DFT results

| Crystal | Symmetry | System | Method | Average displacement of first-nearest-neighbor atoms away from the defect site [Å] | Maximum host-atom displacement Δr_max [Å] |
|---|---|---|---|---|---|
| tetragonal Ce₂Ga₁₀Ni | I4/mmm | neutral Ni-on-Ga antisite (NiGa) (site 1 of 4), 26-site supercell | PBEsol | -0.155 | 0.159 |
| cubic Mo₄YZr | F4̄3m | neutral Y-on-Zr antisite (YZr), 24-site supercell | r2SCAN | 0.021 | 0.029 |
| Pt7Cu2 | P-31m | neutral Pt vacancy (next to 6 Cu and 6 Pt), 27-atom cell | r2SCAN | -0.055 | 0.097 |
| tetragonal Ge₂LaNiRu | I4̄m2 | neutral La-on-Ru antisite (LaRu), 25-site supercell | r2SCAN | 0.338 | 0.373 |